amorphous Si3N4 with 4.3 NH2 and 4.3 NH per nm², etch step (*N)2(*NH)Si(NH2) + HF(g) + NH3(g) → (*N)(*NH)SiF(NH2) + *NH + NH3(g) (HF breaking the Si-N back bond (to *N), with NH3 as the proton's relay), at the Si that starts bonded to N at 1.71, N at 1.71, N at 1.81 and N at 1.85 Å, whose 1.81 Å bond breaks, 1.16 nm² cell by HSE06-D3(BJ)//r2SCAN+rVV10 (remark: its edge-sharing tetrahedra may be unusually reactive; one patch of a glass that a learned potential made; one site of one small amorphous model; the surface is metastable, as it has a lower form) => computed HOMO–LUMO gap of the thin slab after the step (including surface states, any gaseous product removed) 4.67 eV, E_HOMO − E_vac of the slab (after the step, any gaseous product desorbed) -5.54 eV, E_LUMO − E_vac of the slab (after the step, any gaseous product desorbed) -0.87 eV
unpassivated InAs(110) surface, etch step *In + *AsH2 + HF(g) → *In-F + AsH3(g) (HF turning AsH2 into AsH3; once the site has reacted with 2 HF), cell area 1.57 nm² by HSE06-D3(BJ)//r2SCAN+rVV10 (remark: its k-points omit Γ, so the gap may be too wide) => computed energy gap E_g of the thin slab with its surface states prior to the reaction 2.07 eV, vacuum-aligned HOMO level of the starting slab -5.63 eV, lowest unoccupied level of the slab relative to the vacuum level before reaction -3.56 eV, computed HOMO–LUMO gap of the thin slab after the step (including surface states, any gaseous product removed) 1.98 eV, E_HOMO − E_vac of the slab (after the step, any gaseous product desorbed) -5.93 eV, E_LUMO − E_vac of the slab (after the step, any gaseous product desorbed) -3.94 eV
β-Ga2O3(010) covered by 5.8 terminal OH and 5.8 bridging OH groups per nm², etch step *Ga + *OH + HF(g) + HF(g) → *Ga-F + HF(g) + H2O(g) (HF turning OH into H2O, with a second HF as the proton's relay), cell area 1.37 nm² by r2SCAN+rVV10 (remark: the saddle covers only a later part of the step) => computed HOMO–LUMO gap of the thin slab at the transition state, including surface states 3.40 eV
clean (0001) face of AlN in the (2×2) aluminum-adatom phase, reaction NH2N(CH3)2(g) → NH2* + N(CH3)2* (dissociative adsorption; NH2 goes to the Al rest atom and N(CH3)2 to the Al adatom) at an adatom and the nearest rest atom (bare Al and bare Al), cell area 1.00 nm² by HSE06-D3(BJ)//r2SCAN+rVV10 (remark: its k-points omit Γ, so the gap may be too wide) => computed initial band gap E_g of the thin slab with its surface states 1.88 eV, vacuum-referenced highest occupied level of the unreacted slab -4.66 eV, slab LUMO energy relative to vacuum before the reaction step -2.78 eV, computed HOMO–LUMO gap of the thin slab at the TS (including surface states) 0.76 eV, computed HOMO–LUMO gap of the thin slab with adsorbed reaction products (including surface states) 1.31 eV
(101) surface of α-cristobalite SiO2 with 4.9 Q³ silanols per nm², reaction Ta-O-H* + GaMe3 → Ta-O-GaMe2* + CH4 (next cycle's ligand exchange; following O-H* + TaCl5 → O-TaCl4* + HCl and then O-TaCl4* + H2O → O-TaCl3(OH)* + HCl and then O-TaCl3(OH)* + H2O → O-TaCl2(OH)2* + HCl and then O-TaCl2(OH)2* + H2O → O-TaCl(OH)3* + HCl and then O-TaCl(OH)3* + H2O → O-Ta(OH)4* + HCl; the grafted Ta is bonded to one O and one OH of the surface), cell area 1.63 nm² by HSE06-D3(BJ)//r2SCAN+rVV10 (remark: other bonds change too) => computed HOMO–LUMO gap of the thin slab at the TS (including surface states) 5.35 eV, computed post-reaction bandgap of the thin slab with surface states included and any volatile product desorbed 5.21 eV, E_HOMO − E_vac of the slab after the reaction step with any gaseous product removed -6.85 eV, E_LUMO of the reacted slab vs. vacuum (any gas-phase product removed) -1.64 eV
(100) germanium with a 2×1 dimer reconstruction and every dimer atom singly F-terminated, etch step F2(g) → F (on a further Ge and a further Ge) + F (on the site's own Ge), with the surface's Ge-Ge parted (the first reaction of F2 near the Ge-Ge back bond of (*Ge)GeF3; once the site has reacted with 2 F2), cell area 1.28 nm² by HSE06-D3(BJ)//r2SCAN+rVV10 (remark: its k-points omit Γ, so the gap may be too wide) => computed energy gap E_g of the thin slab with its surface states prior to the reaction 1.82 eV, vacuum-aligned HOMO level of the starting slab -7.82 eV, lowest unoccupied level of the slab relative to the vacuum level before reaction -5.99 eV, computed HOMO–LUMO gap of the thin slab with the reaction products adsorbed, including surface states 1.86 eV
(100) silicon with a 2×1 dimer reconstruction and every dimer atom singly Cl-terminated, etch step (*Si)2(*SiCl)CCl → the surface without it + CCl2(g) (CCl2 leaving, with its neighbour's Cl; C in place of the reacting Si atom), cell area 1.18 nm² by HSE06-D3(BJ)//r2SCAN+rVV10 (remark: its k-points omit Γ, so the gap may be too wide) => computed energy gap E_g of the thin slab with its surface states prior to the reaction 1.91 eV, vacuum-aligned HOMO level of the starting slab -6.50 eV, lowest unoccupied level of the slab relative to the vacuum level before reaction -4.59 eV
hydroxylated monoclinic HfO2(-111) surface bearing 2.3 terminal OH and 2.3 bridging OH per nm², reaction OH* + MeOH → OMe* + H2O (surface group's replacement), cell area 1.31 nm² by HSE06-D3(BJ)//r2SCAN+rVV10 => computed initial band gap E_g of the thin slab with its surface states 5.93 eV, vacuum-referenced highest occupied level of the unreacted slab -7.76 eV, slab LUMO energy relative to vacuum before the reaction step -1.83 eV, computed post-reaction bandgap of the thin slab with surface states included and any volatile product desorbed 5.48 eV, E_HOMO − E_vac of the slab after the reaction step with any gaseous product removed -7.06 eV, E_LUMO of the reacted slab vs. vacuum (any gas-phase product removed) -1.58 eV
SnO2(110) (rutile, P4_2/mnm, clean surface), etch step *Sn + *OH + HBr(g) → *Sn-Br + H2O(g) (HBr turning OH into H2O; once the site has reacted with 1 HBr), cell area 1.29 nm² by HSE06-D3(BJ)//r2SCAN+rVV10 (remark: sensitive to the slab's thickness) => computed energy gap E_g of the thin slab with its surface states prior to the reaction 2.26 eV, vacuum-aligned HOMO level of the starting slab -8.44 eV, lowest unoccupied level of the slab relative to the vacuum level before reaction -6.18 eV, computed HOMO–LUMO gap of the thin slab after the step (including surface states, any gaseous product removed) 2.12 eV, E_HOMO − E_vac of the slab (after the step, any gaseous product desorbed) -8.68 eV, E_LUMO − E_vac of the slab (after the step, any gaseous product desorbed) -6.56 eV
wurtzite ZnO(10-10) fluorinated to 11.9 F nm⁻², etch step HF(g) → F (on 3 Zn) + H (on 1 O), with the surface's O-Zn parted (HF splitting its H-F bond, starting over Zn and O), cell area 1.34 nm² by HSE06-D3(BJ)//r2SCAN+rVV10 (remark: the surface is metastable, as it has a lower form) => computed energy gap E_g of the thin slab with its surface states prior to the reaction 3.03 eV, vacuum-aligned HOMO level of the starting slab -8.91 eV, lowest unoccupied level of the slab relative to the vacuum level before reaction -5.89 eV, computed HOMO–LUMO gap of the thin slab with the reaction products adsorbed, including surface states 2.96 eV
hydroxylated α-Al2O3(0001), with 15.3 bridging OH per nm², reaction O-AlMeCl* + N2O → O-AlCl(OMe)* + N2 (oxidant's insertion; following O-H* + AlMe2Cl → O-AlMeCl* + CH4; the grafted Al is bonded to one O and two OH of the surface), 1.37 nm² cell by HSE06-D3(BJ)//r2SCAN+rVV10 => computed initial band gap E_g of the thin slab with its surface states 5.56 eV, vacuum-referenced highest occupied level of the unreacted slab -6.87 eV, slab LUMO energy relative to vacuum before the reaction step -1.31 eV, computed HOMO–LUMO gap of the thin slab at the TS (including surface states) 3.10 eV, computed post-reaction bandgap of the thin slab with surface states included and any volatile product desorbed 5.96 eV, E_HOMO − E_vac of the slab after the reaction step with any gaseous product removed -7.12 eV
clean (001) face of ZrO2 in the monoclinic phase, etch step *OH + *OH → *O + H2O(g) (H2O forming from OH and a neighbouring OH; once the site has reacted with 2 HCl), cell area 1.07 nm² by r2SCAN+rVV10 (remark: the surface is metastable, as it has a lower form) => computed HOMO–LUMO gap of the thin slab at the transition state, including surface states 3.69 eV, computed HOMO–LUMO gap of the thin slab after the step (including surface states, any gaseous product removed) 3.98 eV
amorphous Si2N2O with 1.7 NH2, 3.4 OH and 3.4 NH per nm², reaction NH2* + H2S → SH* + NH3 (surface group's replacement), cell area 1.18 nm² by HSE06-D3(BJ)//r2SCAN+rVV10 (remark: one patch of a glass that a learned potential made) => computed initial band gap E_g of the thin slab with its surface states 5.20 eV, vacuum-referenced highest occupied level of the unreacted slab -6.25 eV, slab LUMO energy relative to vacuum before the reaction step -1.06 eV, computed HOMO–LUMO gap of the thin slab at the TS (including surface states) 4.53 eV
Si0.5Ge0.5(100), with OH on each dimer's Si and H on its Ge, on alternate sides of the row, etch step (*GeH)(*Si)2Si(OH) + H2O(g) + H2O(g) → (*Si)2Si(OH)2 + *GeH2 + H2O(g) (H2O breaking the Si-Ge dimer bond, with a second H2O as the proton's relay), at the Si that starts bonded to O at 1.66, Si at 2.35, Si at 2.36 and Ge at 2.47 Å, whose 2.47 Å bond breaks, 1.22 nm² cell by HSE06-D3(BJ)//r2SCAN+rVV10 (remark: its k-points omit Γ, so the gap may be too wide; one random arrangement of the alloy) => computed energy gap E_g of the thin slab with its surface states prior to the reaction 1.89 eV, vacuum-aligned HOMO level of the starting slab -4.98 eV, lowest unoccupied level of the slab relative to the vacuum level before reaction -3.09 eV, computed HOMO–LUMO gap of the thin slab at the transition state, including surface states 1.90 eV, computed HOMO–LUMO gap of the thin slab after the step (including surface states, any gaseous product removed) 1.97 eV, E_HOMO − E_vac of the slab (after the step, any gaseous product desorbed) -5.09 eV
otherwise bare AlAs(110) surface, reaction H* + H* → H2(g) (recombinative desorption) at two bonded surface atoms (Al-H and As-H), cell area 1.36 nm² by HSE06-D3(BJ)//r2SCAN+rVV10 (remark: its k-points omit Γ, so the gap may be too wide) => computed initial band gap E_g of the thin slab with its surface states 2.28 eV, vacuum-referenced highest occupied level of the unreacted slab -6.00 eV, slab LUMO energy relative to vacuum before the reaction step -3.72 eV, computed HOMO–LUMO gap of the thin slab at the TS (including surface states) 2.29 eV, computed post-reaction bandgap of the thin slab with surface states included and any volatile product desorbed 2.20 eV, E_HOMO − E_vac of the slab after the reaction step with any gaseous product removed -6.00 eV
Si(001)-2×1 whose top layer is P, clean, neutral In atom on Si's site, cell area 2.36 nm² by HSE06-D3(BJ)//r2SCAN+rVV10 (remark: its electronic state is in doubt; its k-points omit Γ, so the gap may be too wide) => computed gap of the thin slab with its surface states (with In in the fourth atomic layer (under a dimer row)) 0.32 eV, highest occupied level of the slab (with In in the fourth atomic layer (under a dimer row), relative to vacuum) -6.00 eV, lowest unoccupied level of the slab (with In in the fourth atomic layer (under a dimer row), relative to vacuum) -5.67 eV, computed gap of the thin slab with its surface states (with In in the ninth atomic layer) 0.27 eV, highest occupied level of the slab (with In in the ninth atomic layer, relative to vacuum) -6.04 eV, lowest unoccupied level of the slab (with In in the ninth atomic layer, relative to vacuum) -5.76 eV
GeO2(110) (rutile, P4_2/mnm, clean surface), etch step CHF3(g) → CHF2 (on 1 O) + F (on 1 Ge) (CHF3 breaking its C-F bond), cell area 1.07 nm² by HSE06-D3(BJ)//r2SCAN+rVV10 (remark: sensitive to the slab's thickness) => computed energy gap E_g of the thin slab with its surface states prior to the reaction 3.49 eV, vacuum-aligned HOMO level of the starting slab -9.17 eV, lowest unoccupied level of the slab relative to the vacuum level before reaction -5.68 eV, computed HOMO–LUMO gap of the thin slab at the transition state, including surface states 3.53 eV, computed HOMO–LUMO gap of the thin slab with the reaction products adsorbed, including surface states 3.55 eV
unpassivated GaP(110) surface, etch step *PH2 + *PH → *P + PH3(g) (PH3 forming from PH2 and a neighbouring PH; once the site has reacted with 3 HF), cell area 1.25 nm² by HSE06-D3(BJ)//r2SCAN+rVV10 (remark: its k-points omit Γ, so the gap may be too wide; the product's form varies between like surfaces) => computed HOMO–LUMO gap of the thin slab after the step (including surface states, any gaseous product removed) 2.23 eV, E_HOMO − E_vac of the slab (after the step, any gaseous product desorbed) -6.66 eV, E_LUMO − E_vac of the slab (after the step, any gaseous product desorbed) -4.42 eV
H-terminated 4H-SiC(11-20), neutral O atom on C's site, cell area 1.07 nm² by HSE06-D3(BJ)//r2SCAN+rVV10 (remark: includes a rearrangement of the surface; its k-points omit Γ, so the gap may be too wide) => computed gap of the thin slab with its surface states (with O in the fourth atomic layer) 2.39 eV, highest occupied level of the slab (with O in the fourth atomic layer, relative to vacuum) -4.33 eV, lowest unoccupied level of the slab (with O in the fourth atomic layer, relative to vacuum) -1.94 eV